First-principles data

When Rb3Li2GaMo4O16 (I-42d) is calculated with r²SCAN, the electron effective mass m* is 2.90 m0. We ran r2SCAN+rVV10 on monoclinic Na$_3$Bi$_2$VSe$_6$ (C2/m) and found that its electron effective mass m* is 2.10 m0. When monoclinic K$_2$ScNpS$_4$ (P2/m) is calculated with r2SCAN+rVV10, the electron effective mass m* is 0.49 m0. When C7H6N4Zn (C2/c) is calculated with r2SCAN+rVV10, the electron effective mass m* is 2.60 m0. We ran r²SCAN on rhombohedral Zn$_6$O(BO$_3$)$_3$(OH) (R3c) and found that its electron effective mass m* is 0.45 m0. When monoclinic CsNiAsF$_6$ (C2) is calculated with r2SCAN+U, the electron effective mass m* is 19.00 m0. We ran r2SCAN+U on orthorhombic Na$_2$AlCrF$_8$ (Cmmm) and found that its electron effective mass m* is 6.00 m0. When SnTcBr6 (C2/m) is calculated with r2SCAN+rVV10, the electron effective mass m* is 1.80 m0. We ran r²SCAN on Sr2Pa2O5Se2 (I4/mmm) and found that its electron effective mass m* is 13.00 m0. We ran r²SCAN on trigonal CaRhRuO$_6$ (P-31c) and found that its electron effective mass m* is 2.20 m0. When monoclinic NaLiCoO$_3$ (C2/c) is calculated with r2SCAN+U, the electron effective mass m* is 2.70 m0. We ran r2SCAN+rVV10 on monoclinic Na$_3$Nd$_2$AcTe$_6$ (C2/m) and found that its electron effective mass m* is 0.46 m0. When monoclinic Rb$_3$LaEr$_2$Te$_6$ (C2/m) is calculated with r2SCAN+rVV10, the electron effective mass m* is 0.53 m0. When monoclinic NaNd$_2$RuO$_6$ (P2$_1$/c) is calculated with r²SCAN, the electron effective mass m* is 4.40 m0. We ran r2SCAN+rVV10 on Li4Y3UTe8 (R-3m) and found that its electron effective mass m* is 0.43 m0. We ran r²SCAN on tetragonal Zn$_2$TiO$_4$ and found that its electron effective mass m* is 2.00 m0. When monoclinic Cs$_2$Pr$_2$PaS$_6$ (C2/m) is calculated with r2SCAN+rVV10, the electron effective mass m* is 1.10 m0. We ran r2SCAN+rVV10 on δ-Cd(IO$_3$)$_2$ and found that its electron effective mass m* is 1.50 m0. When triclinic C$_{10}$H$_{10}$N$_4$O$_2$S$_2$ (P-1) is calculated with r2SCAN+rVV10, the electron effective mass m* is 6.50 m0. When monoclinic BaGa$_2$As$_2$ (P2/m) is calculated with r2SCAN+rVV10, the electron effective mass m* is 0.31 m0. When α-HfNI is calculated with r2SCAN+rVV10, the electron effective mass m* is 0.45 m0. When orthorhombic Na$_5$TlO$_4$ (Pbca) is calculated with r²SCAN, the electron effective mass m* is 0.42 m0. We ran r2SCAN+rVV10 on monoclinic Bi$_4$HgS$_7$ (Cm) and found that its electron effective mass m* is 0.28 m0. We ran r²SCAN on CsClO3 (R3m) and found that its electron effective mass m* is 1.60 m0.